r²SCAN run on GaCo2Y2 (space group Immm) finished: 4d orbital population per Y atom (occupied states) = 2.1, barycentre of the filled part of the Y 4d band referenced to the Fermi energy = -2.09 eV, 3d orbital population per Co atom (occupied states) = 7.8, barycentre of the filled part of the Co 3d band referenced to the Fermi energy = -2.17 eV, 4s orbital population per Ga atom (occupied states) = 1.2, barycentre of the filled part of the Ga 4s band referenced to the Fermi energy = -6.94 eV
r²SCAN run on WTi2Si2 (space group P4/mbm) finished: 3d orbital population per Ti atom (occupied states) = 3.0, barycentre of the filled part of the Ti 3d band referenced to the Fermi energy = -2.32 eV, 5d orbital population per W atom (occupied states) = 5.2, barycentre of the filled part of the W 5d band referenced to the Fermi energy = -2.44 eV, 3p orbital population per Si atom (occupied states) = 3.0, barycentre of the filled part of the Si 3p band referenced to the Fermi energy = -3.99 eV
r²SCAN+rVV10 run on Al2La2I (space group P63/mmc) finished: 5p orbital population per I atom (occupied states) = 5.1, barycentre of the filled part of the I 5p band referenced to the Fermi energy = -5.25 eV
r²SCAN run on Rh4YCaGe4 (space group P4/mmm) finished: 4d orbital population per Y atom (occupied states) = 2.0, barycentre of the filled part of the Y 4d band referenced to the Fermi energy = -2.90 eV, 4d orbital population per Rh atom (occupied states) = 8.4, barycentre of the filled part of the Rh 4d band referenced to the Fermi energy = -3.08 eV, 4s orbital population per Ge atom (occupied states) = 1.4, barycentre of the filled part of the Ge 4s band referenced to the Fermi energy = -9.51 eV
r²SCAN run on CaIrCuGe2 (space group I-4m2) finished: 5d orbital population per Ir atom (occupied states) = 8.2, barycentre of the filled part of the Ir 5d band referenced to the Fermi energy = -3.06 eV, 3d orbital population per Cu atom (occupied states) = 9.7, barycentre of the filled part of the Cu 3d band referenced to the Fermi energy = -3.56 eV, 4s orbital population per Ge atom (occupied states) = 1.5, barycentre of the filled part of the Ge 4s band referenced to the Fermi energy = -9.39 eV
r²SCAN run on Cu5Ni4La2 (space group Fmmm) finished: 5d orbital population per La atom (occupied states) = 2.5, barycentre of the filled part of the La 5d band referenced to the Fermi energy = -2.70 eV, 4f orbital population per La atom (occupied states) = 0.2, barycentre of the filled part of the La 4f band referenced to the Fermi energy = -1.79 eV, 3d orbital population per Ni atom (occupied states) = 8.9, barycentre of the filled part of the Ni 3d band referenced to the Fermi energy = -1.45 eV
r²SCAN+rVV10 run on C15H11Cl2N3O2S (space group P-1) finished: 2p orbital population per C atom (occupied states) = 2.6, centre of gravity of the occupied C 2p states with respect to the top of the valence band = -5.10 eV, 1s orbital population per H atom (occupied states) = 0.6, centre of gravity of the occupied H 1s states with respect to the top of the valence band = -6.45 eV, 2p orbital population per O atom (occupied states) = 4.6, centre of gravity of the occupied O 2p states with respect to the top of the valence band = -3.61 eV
r²SCAN run on Sr2Cu2S3 (space group C2/m) finished: 3d orbital population per Cu atom (occupied states) = 9.8, centre of gravity of the occupied Cu 3d states with respect to the top of the valence band = -1.90 eV, 3p orbital population per S atom (occupied states) = 5.3, centre of gravity of the occupied S 3p states with respect to the top of the valence band = -3.34 eV
r²SCAN+rVV10 run on HfAg2K2Te4 (space group C222) finished: 5s orbital population per Te atom (occupied states) = 1.8, centre of gravity of the occupied Te 5s states with respect to the top of the valence band = -10.85 eV, 5p orbital population per Te atom (occupied states) = 4.7, centre of gravity of the occupied Te 5p states with respect to the top of the valence band = -2.24 eV
r²SCAN run on BaPdSn (space group P21/c) finished: 5p orbital population per Sn atom (occupied states) = 3.3, barycentre of the filled part of the Sn 5p band referenced to the Fermi energy = -2.07 eV
r²SCAN run on Mg9In4 (space group I4/m) finished: 5s orbital population per In atom (occupied states) = 1.6, barycentre of the filled part of the In 5s band referenced to the Fermi energy = -5.53 eV, 5p orbital population per In atom (occupied states) = 3.2, barycentre of the filled part of the In 5p band referenced to the Fermi energy = -2.74 eV
r²SCAN run on ZnAg4La (space group F-43m) finished: 5d orbital population per La atom (occupied states) = 2.6, barycentre of the filled part of the La 5d band referenced to the Fermi energy = -2.43 eV, 4f orbital population per La atom (occupied states) = 0.2, barycentre of the filled part of the La 4f band referenced to the Fermi energy = -1.88 eV, 4d orbital population per Ag atom (occupied states) = 9.8, barycentre of the filled part of the Ag 4d band referenced to the Fermi energy = -5.04 eV
r²SCAN+rVV10 run on C11H10N4O3S2 (space group P-1) finished: 2p orbital population per N atom (occupied states) = 3.2, centre of gravity of the occupied N 2p states with respect to the top of the valence band = -4.12 eV, 3p orbital population per S atom (occupied states) = 2.6, centre of gravity of the occupied S 3p states with respect to the top of the valence band = -4.05 eV
r²SCAN run on Cu5PdNi6 (space group Immm) finished: 3d orbital population per Ni atom (occupied states) = 8.9, barycentre of the filled part of the Ni 3d band referenced to the Fermi energy = -1.64 eV, 4d orbital population per Pd atom (occupied states) = 9.3, barycentre of the filled part of the Pd 4d band referenced to the Fermi energy = -3.69 eV, 3d orbital population per Cu atom (occupied states) = 9.7, barycentre of the filled part of the Cu 3d band referenced to the Fermi energy = -2.99 eV
r²SCAN run on Ba2Pt6ZnGe (space group C2/m) finished: 5p orbital population per Ba atom (occupied states) = 6.0, barycentre of the filled part of the Ba 5p band referenced to the Fermi energy = -12.97 eV, 5d orbital population per Pt atom (occupied states) = 9.2, barycentre of the filled part of the Pt 5d band referenced to the Fermi energy = -2.77 eV, 3d orbital population per Zn atom (occupied states) = 10, barycentre of the filled part of the Zn 3d band referenced to the Fermi energy = -7.03 eV
r²SCAN run on RuAgO4F (space group C2/m) finished: 2p orbital population per F atom (occupied states) = 5.7, centre of gravity of the occupied F 2p states with respect to the top of the valence band = -2.65 eV
r²SCAN run on Al4Ga3AgCa2 (space group P-4m2) finished: 4d orbital population per Ag atom (occupied states) = 9.7, barycentre of the filled part of the Ag 4d band referenced to the Fermi energy = -5.69 eV, 4s orbital population per Ga atom (occupied states) = 1.1, barycentre of the filled part of the Ga 4s band referenced to the Fermi energy = -7.04 eV, 4p orbital population per Ga atom (occupied states) = 2.7, barycentre of the filled part of the Ga 4p band referenced to the Fermi energy = -3.15 eV
r²SCAN run on AuCu2Y2 (space group P4/mbm) finished: 4d orbital population per Y atom (occupied states) = 2.2, barycentre of the filled part of the Y 4d band referenced to the Fermi energy = -2.30 eV, 3d orbital population per Cu atom (occupied states) = 9.7, barycentre of the filled part of the Cu 3d band referenced to the Fermi energy = -3.46 eV, 5d orbital population per Au atom (occupied states) = 9.6, barycentre of the filled part of the Au 5d band referenced to the Fermi energy = -4.70 eV
r²SCAN+U run on Co2P2O7 (space group P21/c) finished: 3d orbital population per Co atom (occupied states) = 7.2, centre of gravity of the occupied Co 3d states with respect to the top of the valence band = -2.24 eV, 3p orbital population per P atom (occupied states) = 1.1, centre of gravity of the occupied P 3p states with respect to the top of the valence band = -6.23 eV, 2p orbital population per O atom (occupied states) = 5.1, centre of gravity of the occupied O 2p states with respect to the top of the valence band = -3.71 eV
r²SCAN run on In3AuNi2Mg3 (space group P-62m) finished: 5p orbital population per In atom (occupied states) = 2.8, barycentre of the filled part of the In 5p band referenced to the Fermi energy = -3.22 eV
r²SCAN+rVV10 run on MnBeTlTe3 (space group Cmcm) finished: 6s orbital population per Tl atom (occupied states) = 1.9, barycentre of the filled part of the Tl 6s band referenced to the Fermi energy = -5.06 eV, 6p orbital population per Tl atom (occupied states) = 1.1, 3d orbital population per Mn atom (occupied states) = 5.4, barycentre of the filled part of the Mn 3d band referenced to the Fermi energy = -3.46 eV, 5s orbital population per Te atom (occupied states) = 1.7
r²SCAN+U run on CrGaNa2O4 (space group P2/m) finished: 2p orbital population per O atom (occupied states) = 5.1, centre of gravity of the occupied O 2p states with respect to the top of the valence band = -2.87 eV
r²SCAN run on In2AgCu2MgY3 (space group Amm2) finished: 4d orbital population per Y atom (occupied states) = 2.2, barycentre of the filled part of the Y 4d band referenced to the Fermi energy = -1.79 eV, 3d orbital population per Cu atom (occupied states) = 9.7, barycentre of the filled part of the Cu 3d band referenced to the Fermi energy = -3.11 eV, 4d orbital population per Ag atom (occupied states) = 9.7, barycentre of the filled part of the Ag 4d band referenced to the Fermi energy = -5.54 eV
r²SCAN+U+rVV10 run on MnMg3Cl8 (space group R-3m) finished: 3d orbital population per Mn atom (occupied states) = 5.2, centre of gravity of the occupied Mn 3d states with respect to the top of the valence band = -2.77 eV, 3p orbital population per Cl atom (occupied states) = 5.7, centre of gravity of the occupied Cl 3p states with respect to the top of the valence band = -2.53 eV
r²SCAN run on Pd2CaAsP (space group I4mm) finished: 3p orbital population per P atom (occupied states) = 3.8, barycentre of the filled part of the P 3p band referenced to the Fermi energy = -4.57 eV
r²SCAN run on Al2Os2LaB (space group P4/mmm) finished: 5d orbital population per La atom (occupied states) = 2.2, barycentre of the filled part of the La 5d band referenced to the Fermi energy = -2.75 eV, 4f orbital population per La atom (occupied states) = 0.2, barycentre of the filled part of the La 4f band referenced to the Fermi energy = -1.73 eV, 5d orbital population per Os atom (occupied states) = 7.1, barycentre of the filled part of the Os 5d band referenced to the Fermi energy = -3.01 eV
r²SCAN+rVV10 run on C6H6AgN3O4 (space group P21/c) finished: 4d orbital population per Ag atom (occupied states) = 9.8, centre of gravity of the occupied Ag 4d states with respect to the top of the valence band = -1.65 eV, 2p orbital population per C atom (occupied states) = 2.3, centre of gravity of the occupied C 2p states with respect to the top of the valence band = -6.13 eV, 2p orbital population per O atom (occupied states) = 4.7, centre of gravity of the occupied O 2p states with respect to the top of the valence band = -3.92 eV
r²SCAN run on CoFeMnV (space group F-43m) finished: 3d orbital population per V atom (occupied states) = 3.9, barycentre of the filled part of the V 3d band referenced to the Fermi energy = -2.29 eV, 3d orbital population per Mn atom (occupied states) = 5.8, barycentre of the filled part of the Mn 3d band referenced to the Fermi energy = -2.52 eV, 3d orbital population per Fe atom (occupied states) = 6.7, barycentre of the filled part of the Fe 3d band referenced to the Fermi energy = -3.24 eV
r²SCAN run on Au2AgHf (space group Fm-3m) finished: 5d orbital population per Hf atom (occupied states) = 3.2, barycentre of the filled part of the Hf 5d band referenced to the Fermi energy = -2.97 eV, 4d orbital population per Ag atom (occupied states) = 9.8, barycentre of the filled part of the Ag 4d band referenced to the Fermi energy = -4.88 eV, 5d orbital population per Au atom (occupied states) = 9.6, barycentre of the filled part of the Au 5d band referenced to the Fermi energy = -5.16 eV
r²SCAN+U run on LiAc2FeO6 (space group Fm-3m) finished: 3d orbital population per Fe atom (occupied states) = 5.6, centre of gravity of the occupied Fe 3d states with respect to the top of the valence band = -5.31 eV, 6d orbital population per Ac atom (occupied states) = 1.0, centre of gravity of the occupied Ac 6d states with respect to the top of the valence band = -2.43 eV, 5f orbital population per Ac atom (occupied states) = 0.4, centre of gravity of the occupied Ac 5f states with respect to the top of the valence band = -2.07 eV
r²SCAN run on ZrCeSr2O6 (space group P21/c) finished: 5d orbital population per Ce atom (occupied states) = 1.5, centre of gravity of the occupied Ce 5d states with respect to the top of the valence band = -2.21 eV, 4f orbital population per Ce atom (occupied states) = 0.9, centre of gravity of the occupied Ce 4f states with respect to the top of the valence band = -0.85 eV, 4d orbital population per Zr atom (occupied states) = 1.8, centre of gravity of the occupied Zr 4d states with respect to the top of the valence band = -2.37 eV
r²SCAN run on InPt4MgSc2 (space group P4/mmm) finished: 3d orbital population per Sc atom (occupied states) = 1.8, barycentre of the filled part of the Sc 3d band referenced to the Fermi energy = -3.07 eV, 5d orbital population per Pt atom (occupied states) = 9.1, barycentre of the filled part of the Pt 5d band referenced to the Fermi energy = -3.53 eV, 5s orbital population per In atom (occupied states) = 1.2, barycentre of the filled part of the In 5s band referenced to the Fermi energy = -6.70 eV